Computed values

Within rev-vdW-DF2, triclinic AlIn₂Se₃ (space group P1) is found to have a volume of 28 Å3/atom.
Tin-site cadmium in orthorhombic TiCoSn (space group Pnma) (1 out of 8) was studied in HSE (remark: doubtful: it includes the strain energy of another functional's geometry), where its substitution energy equals 1.4 eV.
Within r²SCAN+D4, a neutral copper vacancy in cubic CaCu₆O₈ (space group Fm-3m) (vs. pure elements, 30 atoms/cell) is found to have a defect formation enthalpy ΔHf of 2.9 eV.
Tellurium-site bismuth (site 2 of 5) in monoclinic Ga₃AlSeTe₅ (space group Cm) (1 out of 15) was studied in GGA-PBEsol, where its substitution energy equals 1.0 eV.
monoclinic K₂YSbS₄ (space group P2/m) was studied in ωB97X, where its computed largest energy gap near the Fermi level equals 6.745 eV and its computed gap between the highest occupied and lowest unoccupied levels equals 6.745 eV.
Within GGA-PBEsol, triclinic La₁₃Zn₂ (space group P-1) is found to have a N(E) within ~0.4 eV of EF of 1.370 states/eV per atom.
monoclinic Sr₂Sn₂SeS₃ (space group Cm) was studied in r²SCAN, where its conduction-band effective mass equals 0.16 m0.
Within DD-r²SCANH, a neutral cadmium-on-magnesium antisite in trigonal MgCd₅S₆ (space group P3m1) (48-atom host supercell) is found to have a computed largest energy gap near the Fermi level of 2.985 eV and a computed gap between the highest occupied and lowest unoccupied levels of 2.985 eV.
Mn substituting for As in CdAs2 (space group I4122) (1 in 16) was studied in mBEEF, where its total spin moment ms of the cell equals 4 Bohr magnetons and its highest spin magnetic moment among all atomic sites equals 3.987 Bohr magnetons.
A (010) slab of monoclinic BiSO₃F (space group P2₁/m) (7.1 Å thick film) was studied in GGA-PBEsol, where its CBM depth below vacuum equals 3.2 eV.
rhombohedral KO₃Br (space group R3m) was studied in HSE06@PBE, where its computed band gap equals 5.0 eV.
Within r²SCAN, a (11-20) slab of rhombohedral Bi₂Sb₂Te₃ (space group R-3m) (4.4 Å thick film) is found to have an E_surf of 0.3 J/m^2.
The (11-20) surface of Co3PdNi2 (space group P-6m2) (7.6 Å film) was studied in r²SCAN+rVV10, where its E_vac − EF equals 4.5 eV.
Within HSE, tetragonal Sc₃Cu₂Al (space group P4/mmm) (remark: doubtful: it includes the strain energy of another functional's geometry) is found to have a ΔEf of -0.4 eV per atom.
Tellurium-site antimony (5-fold site) in monoclinic FeCr₂Te₄ (space group C2/m) (1 out of 16) was studied in PBEsol+DMFT, where its maximum long-time d-shell magnetic moment in the paramagnetic phase equals 3.284 Bohr magnetons and its max. d-shell μ_inst equals 3.532 Bohr magnetons.
Within GGA-PBEsol, the (001) surface of NaRhF6 (space group Fm-3m) (12.5 Å film) is found to have an E_surf of 0.1 J/m^2.
Within r²SCAN+rVV10, a neutral tellurium vacancy (site 7 of 8) in monoclinic Ge₂BiSb₃Te₈ (space group Cm) (vs. pure elements, 42 atoms/cell) is found to have a defect formation enthalpy ΔHf of 1.6 eV.
Within PBEsol+U, the (001) surface of NiWO4 (space group P21/c) (7.5 Å film) (remark: doubtful: the cell's symmetry or starting geometry may have kept it from a lower structure) is found to have a CBM depth below vacuum of 4.8 eV.
Within sX-LDA, a (110) slab of cubic Cs₂AgIrCl₆ (space group Fm-3m) (14.2 Å thick film) is found to have a CBM depth below vacuum of 5.1 eV.
Within HSE, germanium-site bismuth (site 2 of 6) in monoclinic Ge₆Si₅C (space group Pm) (1 out of 12) is found to have a N(E) within ~0.4 eV of EF of 0.102 states/eV per atom.
Within r²SCAN, a neutral tin-on-silicon antisite (next to 3 Si and 1 Sn) in monoclinic Si₅C₂Sn₃ (space group Cm) (vs. pure elements, 30 atoms/cell) is found to have a defect formation enthalpy ΔHf of 0.4 eV.
cubic Mn₈Co₄SiGe₃ (space group P-43m) was studied in PET-OMat-S (machine-learned potential), where its bulk modulus K equals 207 GPa.
Within r²SCAN, Al2Se2S (space group P1) is found to have a harmonic average of the effective mass of holes over crystal directions of 1.029 m0 and an energy of mixing ΔE_mix (reference states: Al₂S₃ and Al₂Se₃, both in space group Imm2) of 5.299 meV/atom.
A (100) slab of orthorhombic Co₅Cu₂ (space group Immm) (3.7 Å thick film) was studied in r²SCAN, where its computed band gap equals 0.0 eV.